WC run on tetragonal LaMnAl₆ (P4/mmm), nonmagnetic calculation finished: theoretical band gap Eg = 0.00 eV
r2SCAN run on cubic Pb₃ZnSe₄ (P4̄3m) finished: length of lattice vector a = 6.539 Å, ρ_calc = 5.956 g cm⁻³, ⟨dNN⟩ = 2.670 Å
MEAM (force field) run on FeCo2Ni (I-4m2), -0.8% biaxial strain in the (001) plane finished: cell volume per atom = 11.2 A^3/atom
GAM run on tetragonal Y₂NiO₄ (I4/mmm) finished: cell volume per atom = 12.4 A^3/atom
r2SCAN run on orthorhombic BaSrMg₂Ag₂ (Fmm2) finished: cell volume per atom = 30.1 A^3/atom
HSE06 run on orthorhombic Nb₅Sn (Cmmm) finished: cell volume per atom = 18.3 A^3/atom
PBEsol run on ScGaSi2 (P-3m1) finished: density of electronic states g(E) within roughly 0.2 eV on either side of the Fermi level = 0.309 states/eV per atom
LDA run on trigonal W₂Mo₂SeTe₇ (P3m1), ε_[11̄00] = -1%, uniaxial finished: orientationally averaged effective hole mass (harmonic average) = 1.657 m₀